Simulation summary

Compound & System & Method & Remark & Formation energy for a defect charge of 0 [eV] \\
\hline
interstitial hydrogen near the interface between amorphous HfO₂ and the underlying amorphous InGa₃Zn₂O₈ & 4.9 Å inside a-InGa₃Zn₂O₈ from interface 1, coordinated by 1 O (q = +1) or by 1 Ga and 1 Zn (q = -1), EF = EV of a-InGa₃Zn₂O₈, H₂ molecule reference & HSE & one site in one model; a charge may be bound only by the small cell; not checked against measurements & 2.51 \\